With r²SCAN, we obtain for hexagonal SiC (P63mc, No. 186) (4H polytype, in shear on (11-22) along [11-2-3], other stresses relaxed) a strain energy (at 1.4% shear strain) of 1.2 meV/atom, a strain energy (at 3.5% shear strain) of 7.7 meV/atom, a strain energy (at 7% shear strain) of 31.4 meV/atom, a strain energy (at 10.5% shear strain) of 71.7 meV/atom, a strain energy (at 14% shear strain) of 129.3 meV/atom and a strain energy (at 17.5% shear strain) of 204.0 meV/atom.